{"compound": "one chlorine atom introduced into the amorphous Ta4N structure", "system": "averaged over supercells, no ZPE correction", "method": "RPBE on rescaled r²SCAN geometries", "remark": "not checked against measurements; for H in metallic glasses such barriers are mostly above the measured ones; a learned potential made the glass", "per-atom permeation barrier relative to gaseous Cl2 [eV]": 2.82}
{"compound": "HF-mediated Zr–O bond scission in the ZrO2 model cluster Zr(OH)3-OZr(OH)3 in water", "system": "no explicit water beyond the model, etchant concentration 1 mol·L⁻¹, initial binding of the new group at the metal", "method": "ωB97M-V/C-PCM//B3LYP-D4", "remark": "this method missed its lab check; the metal has fewer neighbors than in many solids, so may react far more easily than its film; the metal may hold too few waters; ωB97M-V's barriers on metals are below measured ones; forms with a further bridge, which can be much lower, were left out", "free energy of activation ΔG_act (25 °C, max. rise from reactants or any prior minimum) [kJ mol⁻¹]": 78.2, "log₁₀(k_TST/s⁻¹) per bond (25 °C, [etchant] = 1 M)": -0.9}
{"compound": "H-decorated V_Ga near the interface of Al0.25Ga0.75N grown pseudomorphically on GaN(0001)", "system": "4.2 Å into the Al0.25Ga0.75N from interface 1, the Ga face, (0001), of GaN against Al0.25Ga0.75N", "method": "HISS", "remark": "one site in one model; a broken-symmetry spin state; the same calculation in HSE06 missed its lab check", "energy of the +1/0 transition level relative to the valence-band edge of GaN [eV]": 1.19}
{"compound": "hafnon (HfSiO4)", "system": "fluorine-silicon pair (F_{O}–Si_{Hf}), charge 0, C1 symmetry, local vibrational mode: the only one, mainly a stretch of Si-F, in a phonon gap", "method": "r2SCAN", "proportion of the vibrational mode's kinetic energy localised on the fluorine of the defect": 0.53, "kinetic energy distribution (KED) fraction for one silicon atom 1.62 Å from the defect's fluorine": 0.37, "angle between the c axis and the displacement of the defect F atom [deg]": 57}
{"compound": "amorphous In-Ga oxide (In:Ga = 2:1)", "system": "O atom (bonded to 3 In; 2.97 Å from the defect) at an O vacancy holding one H (charge +1; as H on metal; the missing O was bonded to 2 In and 1 Ga; nearest metals Ga at 2.0 Å, In at 2.1 Å, In at 2.2 Å, In at 3.4 Å and In at 3.6 Å)", "method": "HSE06 on r²SCAN geometries", "remark": "such values missed their lab check; a learned potential made the glass; includes a lasting rearrangement of the glass", "C_Q (e²qQ/h) of ¹⁷O [MHz]": 6.31}
{"compound": "C", "space_group": "Fd-3m", "system": "argon interstitial, charge-neutral", "method": "PBEsol (partly with r²SCAN force constants) + T-matrix and Boltzmann transport", "remark": "the same calculation in r2SCAN missed its lab check; from a small supercell, whose images affect the defect strongly", "kL (300 K, defect conc. 1e17 cm⁻³) [W/(m·K)]": 2300, "κL at room temperature with 1 × 10¹⁸ defects/cm³ [W/(m·K)]": 2150, "lattice heat conductivity for 1 × 10¹⁹ defects per cubic centimeter at room temperature [W/(m·K)]": 1490, "κ_latt(300 K) at a defect concentration of 1×10²⁰ cm⁻³ [W/(m·K)]": 598}
{"compound": "alpha-quartz GeO2", "system": "silicon-silicon pair (Si_{Ge}–Si_{Ge}), charge 0, C1 symmetry, local vibrational mode: the 9th highest of 16, in a phonon gap", "method": "r2SCAN", "remark": "its lab check passed, but had no case like this", "vibrational isotope shift Δν in the harmonic approximation with both Si atoms of the complex changed from ²⁸Si to ³⁰Si [cm^-1]": -8.2, "harmonic isotopic shift on replacing ¹⁶O with ¹⁸O at a site 1.63 Å from the defect's Si [cm^-1]": -7.8}
{"compound": "β-Ga2O3", "space_group": "C2/m", "system": "lead-on-gallium substitution, 6-fold O-coordinated Ga site, mean distance 2.00 Å, total magnetic moment 0 μB for q = +1 and 1 μB for q = 0", "method": "DD-r²SCAN", "remark": "one charge is never the lowest (negative U)", "ΔQ in the one-dimensional configuration coordinate diagram (+1/0) [amu^½ Å]": 2.47, "largest atom displacement on changing charge state, +1/0 [Å]": 0.19}
{"compound": "a 4-atom Co cluster on bare monoclinic WO3(001)", "system": "unreacted with the surface", "method": "r²SCAN+rVV10", "remark": "this method missed its lab check; an atom lies within the surface; the heaped form may be barely stable, or a saddle", "relative energy of the upright or heaped isomer with respect to the flat-lying isomer [eV]": 0.21}
{"compound": "non-crystalline In-Ga oxide of metal composition In:Ga = 1:1", "system": "O atom (bonded to 2 In and 1 Ga; 3.48 Å from the defect) at an O vacancy with one H 2.6 Å away (charge -1; as H on metal; the missing O was bonded to 2 In and 1 Ga; the metals nearest to the vacant site are Ga at 1.6 Å, In at 1.9 Å, In at 2.0 Å, Ga at 3.6 Å and In at 3.7 Å)", "method": "LAK on r²SCAN geometries", "remark": "such values missed their lab check; a learned potential made the glass; metals trap two of the electrons, and in HSE06 such forms are almost never as stable as charge +1", "C_Q (e²qQ/h) of ¹⁷O [MHz]": 6.12}
{"compound": "polar orthorhombic Hf0.75Zr0.25O2 with Ge substituting for 3.12% of the cations", "system": "fully relaxed Hf23Zr8GeO64 supercell, one special quasi-random structure", "method": "HSE06", "remark": "not checked against measurements", "theoretical energy band gap (counting any defect levels) [eV]": 5.71}
{"compound": "anatase TiO2(001) hydroxylated to 4.7 terminal OH groups/nm²", "system": "O atom (bonded to O and 3 Ti of the surface) of adsorbed atomic O, adsorbed at a surface density of 0.78 × 10¹⁴ per cm²", "method": "r²SCAN ΔSCF on r²SCAN+rVV10 geometries", "remark": "not checked against measurements; the real surface's full reconstruction is left out; a bond of the surface opens; less sure, as electrons probably drifted into a level that the hole pulls down", "O 1s BE shift from O with 2 bonded H neighbors in H2O vapor [eV]": -1.52, "final-state term of ΔBE(O 1s) vs. gas-phase H2O (reference O bonded to 2 H) [eV]": -4.44}